First-principles data

MGGAC predicts that an ultrathin sheet of monoclinic TiSnSe$_4$ [P2/c] (2 layers) has a calculated minimum direct energy gap of 0.869 eV.
MS-PBEl gives a S$_{N}$ center in tetragonal LaRh$_2$B$_2$N [I4/mmm] (1 in 5) (remark: doubtful: it includes the strain energy of another functional's geometry) a substitution energy of 1.02 eV.
MACE-MPA-0 (machine-learned potential) gives Y3Ir2NiAl3 [P-62m] (remark: without LO-TO splitting) a highest optical phonon frequency at Γ of 277 1/cm.
r2SCAN+SOC predicts that a (11$\bar{2}$0)-oriented trigonal TiNb$_2$Ru$_3$ surface [P$\bar{3}$m1] (8.8 Å film) (remark: doubtful: it includes the strain energy of another functional's geometry) has a surface energy σ of 2.08 J/m2.
HSE06 hybrid DFT predicts that W substituting for Nb in Ti3NbN [R-3m] (1 in 7) has a density of electronic states g(E) within roughly 0.4 eV on either side of the Fermi level of 0.425 states/eV per atom.
rVV10 gives an ultrathin sheet of monoclinic TeO$_3$ [C2/m] (2 layers) (remark: doubtful) a reciprocal of the direction-averaged inverse hole effective mass of 8.374 m_0.
AM05 gives a (11$\bar{2}$0)-oriented rhombohedral PdNiCu$_2$ surface [R$\bar{3}$m] (6.5 Å film) (remark: doubtful: it includes the strain energy of another functional's geometry) a surface energy σ of 2.28 J/m2.
HSE06 hybrid DFT predicts that a neutral S-on-Te antisite (site 3 of 3) in Cd5ZnS3Te3 [Cm] (36-atom cell, from the pure elements) (remark: doubtful: it includes the strain energy of another functional's geometry) has a defect formation enthalpy ΔH$_f$ of -0.29 eV.
r2SCAN meta-GGA gives ErCu2Si2 [I4/mmm] a density of electronic states g(E) within roughly 0.2 eV on either side of the Fermi level of 1.131 states/eV per atom, a spin polarisation in the vicinity of the Fermi level of -77.95 % and a largest single-site spin moment (m$_{max}$) of 2.621 μ_B.
DFT (PBEsol) gives a neutral Ta-on-Nb antisite (next to 8 Nb) in TaNb2 [Cmmm] (24-atom cell) a density of electronic states g(E) within roughly 0.4 eV on either side of the Fermi level of 1.355 states/eV per atom.
HSE06 hybrid DFT gives a (10$\bar{1}$0) surface slab of Ba$_2$LaAg$_6$ (about 7 Å thick ({11-20} on the underlying hexagonal axes), with Cd for the outermost Ag) a calculated VBM–CBM gap of 0.00 eV.
r2SCAN meta-GGA gives a Ga$_{Pt}$ center in fluorite-type PtSn$_2$ (1 in 8) a lattice parameter a of 6.523 Å, a mean distance between the dopant and its 8 nearest neighbours of 2.883 Å and a relative change in volume per atom of 1.952 %.
r2SCAN-L gives a neutral Cu$_{Zn}$ center (next to 7 Cu and 1 Ni) in trigonal NiCu$_2$Zn$_3$ [P$\bar{3}$m1] (36-atom cell) a density of electronic states g(E) within roughly 0.4 eV on either side of the Fermi level of 0.356 states/eV per atom.
HSE06 hybrid DFT gives a (10$\bar{1}$0)-oriented rhombohedral Pt$_3$Te$_2$ surface [R32] (7.8 Å film) an electron work function of 4.79 eV.
DFT (PBEsol) predicts that orthorhombic Pt$_{16}$Au$_2$Ag$_9$ [Imm2] (close pair) has a density of electronic states g(E) within roughly 0.4 eV on either side of the Fermi level of 0.929 states/eV per atom and an energy of the pair relative to the two isolated defects of -0.037 eV.
HSE06 hybrid DFT gives rhombohedral PdNiF$_2$ [R$\bar{3}$m] a density of electronic states g(E) within roughly 0.2 eV on either side of the Fermi level of 0.256 states/eV per atom, a spin polarisation in the vicinity of the Fermi level of -73.68 % and a largest single-site spin moment (m$_{max}$) of 1.692 μ_B.
OFR2 gives a neutral Ti-on-Ta antisite in Ti2TaSn [P42/mmc] (32-atom cell, from the pure elements) (remark: doubtful: it includes the strain energy of another functional's geometry) a defect formation enthalpy ΔH$_f$ of -0.49 eV.
DFT (PBEsol) gives the (11-20) surface of W2Al [P-3m1] (8.9 Å film) an electron work function of 4.94 eV.
vdW-DF2 gives a neutral V$_{Ca}$ center (14-fold site) in triclinic Ca$_3$Ni$_2$Ga$_3$ [P$\bar{1}$] (32-atom cell, from the pure elements) (remark: doubtful: it includes the strain energy of another functional's geometry) a defect formation enthalpy ΔH$_f$ of 1.97 eV.
r2SCAN+D3(BJ) gives orthorhombic Ag$_2$SnSTe$_2$ [Cmc2$_1$] a volume per atom of 29.6 Å³/atom.
vdW-DF-cx predicts that an ultrathin sheet of hexagonal ordered In$_{0.5}$Ga$_{0.5}$S [P6$_3$mc] (2 layers) has a CBM effective mass of 0.21 m_0.
HSE06 hybrid DFT predicts that a (110)-oriented cubic Pd$_2$AgSn surface [Fm$\bar{3}$m] (9.0 Å film) has an electron work function of 4.68 eV.
PET-MAD-S 1.6 (machine-learned potential) predicts that an Ag$_{Cu}$ center (site 3 of 3) in monoclinic ScHf$_2$Cu$_9$ [C2/m] (1 in 27) has a substitution energy of 0.60 eV.
vdW-DF3-opt1 predicts that a Ni$_{Cu}$ center in tetragonal Sc$_4$ZrCu [P4/mmm] (1 in 4) has a density of electronic states g(E) within roughly 0.4 eV on either side of the Fermi level of 1.320 states/eV per atom.